{"compound": "m-HfO2", "system": "Mg_Hf-Sn_Hf, charge -1, spin 1/2, about C1 symmetry, nucleus: Hf with 7 O at 2.03 to 2.21 Å, 2.17 Å from the atom with the most spin", "method": "r2SCAN on HSE06 geometries", "remark": "this charge is never the stable one; the isotropic part lacks core polarization", "¹⁷⁷Hf isotropic hyperfine parameter a_iso [MHz]": -19.3, "axial part (A∥ − A_iso)/2 of the ¹⁷⁷Hf hyperfine tensor [MHz]": -0.77}